When n-type carriers in HfPtSi (#62) is calculated with r2SCAN + SOC (remark: The undoped crystal's own electrons and holes change the coefficient by 10 μV/K or more up to 10²⁰ per cm³ at 300 K, up to 10²⁰ at 600 K and up to 10²¹ at 900 K, and the second set's often at heavier doping and lower temperature too. Those values hang on the overlap, and on giving electrons and holes the same relaxation time. HSE06 gives these bands no gap), the absolute Seebeck coefficient S(T = 300 K) at doping level N = 1e+18 cm⁻³ is -6 uV/K, the absolute Seebeck coefficient S(T = 300 K) at doping level N = 1e+19 cm⁻³ is -8 uV/K, the absolute Seebeck coefficient S(T = 300 K) at doping level N = 1e+20 cm⁻³ is -25 uV/K and the absolute Seebeck coefficient S(T = 300 K) at doping level N = 1e+21 cm⁻³ is -25 uV/K.
When holes in rhombohedral KNbO3 (R3m) is calculated with HSE06 + SOC, the absolute Seebeck coefficient S(T = 300 K) at doping level N = 1e+18 cm⁻³ is 749 uV/K, the absolute Seebeck coefficient S(T = 300 K) at doping level N = 1e+19 cm⁻³ is 551 uV/K, the absolute Seebeck coefficient S(T = 300 K) at doping level N = 1e+20 cm⁻³ is 354 uV/K and the absolute Seebeck coefficient S(T = 300 K) at doping level N = 1e+21 cm⁻³ is 163 uV/K.
When electrons in LiBO2 (I-42d) is calculated with r2SCAN + SOC, the absolute Seebeck coefficient S(T = 300 K) at doping level N = 1e+18 cm⁻³ is -414 uV/K, the absolute Seebeck coefficient S(T = 300 K) at doping level N = 1e+19 cm⁻³ is -222 uV/K and the absolute Seebeck coefficient S(T = 300 K) at doping level N = 1e+20 cm⁻³ is -73 uV/K.
When n-type carriers in ordered BaSe0.25S0.75 (#65) is calculated with HSE06 + SOC, the absolute Seebeck coefficient S(T = 300 K) at doping level N = 1e+18 cm⁻³ is -499 uV/K, the absolute Seebeck coefficient S(T = 300 K) at doping level N = 1e+19 cm⁻³ is -303 uV/K, the absolute Seebeck coefficient S(T = 300 K) at doping level N = 1e+20 cm⁻³ is -127 uV/K and the absolute Seebeck coefficient S(T = 300 K) at doping level N = 1e+21 cm⁻³ is -31 uV/K.
When n-type carriers in PbC10N2H8Br2 (#12) is calculated with HSE06 + SOC, the absolute Seebeck coefficient S(T = 300 K) at doping level N = 1e+18 cm⁻³ is -614 uV/K, the absolute Seebeck coefficient S(T = 300 K) at doping level N = 1e+19 cm⁻³ is -416 uV/K, the absolute Seebeck coefficient S(T = 300 K) at doping level N = 1e+20 cm⁻³ is -222 uV/K and the absolute Seebeck coefficient S(T = 300 K) at doping level N = 1e+21 cm⁻³ is -53 uV/K.
We ran HSE06 + SOC on hole carriers in Cs2P3 (#69) and found that its absolute Seebeck coefficient S(T = 300 K) at doping level N = 1e+18 cm⁻³ is 483 uV/K, its absolute Seebeck coefficient S(T = 300 K) at doping level N = 1e+19 cm⁻³ is 288 uV/K, its absolute Seebeck coefficient S(T = 300 K) at doping level N = 1e+20 cm⁻³ is 118 uV/K and its absolute Seebeck coefficient S(T = 300 K) at doping level N = 1e+21 cm⁻³ is 44 uV/K.
We ran r2SCAN + SOC on hole carriers in Li3(TeO3)(OH) (#11) and found that its absolute Seebeck coefficient S(T = 300 K) at doping level N = 1e+18 cm⁻³ is 652 uV/K, its absolute Seebeck coefficient S(T = 300 K) at doping level N = 1e+19 cm⁻³ is 454 uV/K, its absolute Seebeck coefficient S(T = 300 K) at doping level N = 1e+20 cm⁻³ is 261 uV/K and its absolute Seebeck coefficient S(T = 300 K) at doping level N = 1e+21 cm⁻³ is 100 uV/K.
When electrons in Li8Pb3 (R-3m) is calculated with HSE06 + SOC, the absolute Seebeck coefficient S(T = 300 K) at doping level N = 1e+18 cm⁻³ is 1 uV/K, the absolute Seebeck coefficient S(T = 300 K) at doping level N = 1e+19 cm⁻³ is 1 uV/K, the absolute Seebeck coefficient S(T = 300 K) at doping level N = 1e+20 cm⁻³ is 1 uV/K and the absolute Seebeck coefficient S(T = 300 K) at doping level N = 1e+21 cm⁻³ is 2 uV/K.